Simulation summary

## Pt6Cu5Ga (Immm, #71)
r²SCAN results
mean imaginary dielectric constant ε₂ due to interband transitions at wavelengths of 800 to 2500 nm: 29

## HfNb2AlC2 (P63/mmc, #194)
r²SCAN results
mean imaginary dielectric constant ε₂ due to interband transitions at wavelengths of 800 to 2500 nm: 21

## Ni4Pt3 (Immm, #71)
r²SCAN results
mean imaginary dielectric constant ε₂ due to interband transitions at wavelengths of 800 to 2500 nm: 48

## MgZr3Rh4 (R-3m, #166)
r²SCAN results
mean imaginary dielectric constant ε₂ due to interband transitions at wavelengths of 800 to 2500 nm: 23

## IrPd3Ga4 (R3, #146)
r²SCAN results
mean imaginary dielectric constant ε₂ due to interband transitions at wavelengths of 800 to 2500 nm: 25

## ZrAuZn (P-62m)
r²SCAN results
mean imaginary dielectric constant ε₂ due to interband transitions at wavelengths of 800 to 2500 nm: 30

## YCuGa3 (I-4m2, #119)
r²SCAN results
mean imaginary dielectric constant ε₂ due to interband transitions at wavelengths of 800 to 2500 nm: 27

## ScRuIrSi2 (I-4m2)
r²SCAN results
mean imaginary dielectric constant ε₂ due to interband transitions at wavelengths of 800 to 2500 nm: 20

## TaVGaC (P63mc)
r²SCAN results
mean imaginary dielectric constant ε₂ due to interband transitions at wavelengths of 800 to 2500 nm: 28

## MnCoGe (P-62m, #189)
r²SCAN results
mean imaginary dielectric constant ε₂ due to interband transitions at wavelengths of 800 to 2500 nm: 29

## TiFe5 (Cmmm, #65)
r²SCAN results
mean imaginary dielectric constant ε₂ due to interband transitions at wavelengths of 800 to 2500 nm: 32

## SrCu2P2 (P4/nmm, #129)
r²SCAN results
mean imaginary dielectric constant ε₂ due to interband transitions at wavelengths of 800 to 2500 nm: 16

## Y2Ir2Al (Immm, #71)
r²SCAN results
mean imaginary dielectric constant ε₂ due to interband transitions at wavelengths of 800 to 2500 nm: 32

## Nb12InSb3 (Pmmm, #47)
r²SCAN results
mean imaginary dielectric constant ε₂ due to interband transitions at wavelengths of 800 to 2500 nm: 48

## Hf3TaN (Pmn21, #31)
r²SCAN results
mean imaginary dielectric constant ε₂ due to interband transitions at wavelengths of 800 to 2500 nm: 30

## Mn2P (P4/nmm, #129)
r²SCAN results
mean imaginary dielectric constant ε₂ due to interband transitions at wavelengths of 800 to 2500 nm: 23